First-principles data

HSEsol+SOC gives tetragonal Pd3Al in I4/mcm a volume per atom of 14.2 Å³ per atom.

SevenNet-0 (machine-learned potential) predicts that trigonal Ge5Si2C in P3m1 (-0.75% uniaxial strain parallel to [11-20]) has a volume per atom of 19.4 Å³ per atom.

DD-r²SCANH gives rhombohedral ordered Ga0.5Al0.5N in R-3m (+1.5% shear deformation between [0001] and [1-100]) a calculated band gap of 4.11 eV.

PBEsol gives tetragonal Sr2Ca2Ru4SiGe3 in I4mm (under biaxial strain of +2.4% in the (001) plane) a mean density of states in a window of roughly ±0.4 eV centred on EF of 0.410 states/eV per atom, a strain energy per atom of 12.77 meV per atom and a half-trace of the in-plane stress tensor (compression negative) of 4.055 GPa.

PBEsol gives monoclinic SrGa4O7 in C2/c (+1.5% uniaxial strain parallel to [010]) (remark: without LO-TO splitting) a highest optical phonon frequency at Γ of 793 cm^-1.

r²SCAN gives trigonal V5Mo in P-3m1 (under biaxial strain of +2.4% in the (0001) plane) (remark: doubtful) a strain energy per atom of 4.518 meV per atom.

r²SCAN gives tetragonal CaGa4 in I4/mmm (at the lattice parameters of BaGa4) a mean density of states in a window of roughly ±0.2 eV centred on EF of 0.248 states/eV per atom, a directionally averaged bare plasma frequency of 5.126 eV, a free-carrier plasma energy in the ab plane of 5.617 eV, an ωp ∥ c of 3.964 eV, a direction-averaged ρλ of 18.25 10⁻¹⁶ Ω m² and a basal-plane ρλ of 15.77 10⁻¹⁶ Ω m².

MACE-MPA-0 (machine-learned potential) gives wurtzite cadmium(II) sulfide in P6_3mc (under biaxial strain of +0.5% in the (11-20) plane) a strain energy per atom of 0.286 meV per atom and a half-trace of the in-plane stress tensor (compression negative) of 0.356 GPa.

PBEsol predicts that hexagonal WPd3 in P6_3/mmc (at the lattice parameters of WRh3) has a mean density of states in a window of roughly ±0.2 eV centred on EF of 0.813 states/eV per atom.

r²SCAN+D4 gives BaAgI3 in C2/m a formation energy per atom of -1.55 eV/atom.

HSE06 predicts that CaPdRuGe2 in I-4m2 has a volume per atom of 18.1 Å³ per atom.

PBEsol gives trigonal GaAlNSb in P3m1 a volume per atom of 17.2 Å³ per atom.